Calculated properties

When Mg3 S1 Se2 [I-4m2] is calculated with PBEsol, the density is 2.924 g/cc, the mean NN distance is 2.514 Å, the length of lattice vector a is 4.135 Å, the lattice constant c is 17.47 Å and the average distance from the Mg site to its 4 nearest neighbors is 2.529 Å.

We ran PBE on Li3AuI4 [I4/mmm] and found that its density is 5.372 g/cc, its mean NN distance is 2.932 Å, its length of lattice vector a is 5.855 Å, its lattice constant c is 13.08 Å and its d_avg (I site to first-shell neighbours) is 3.003 Å.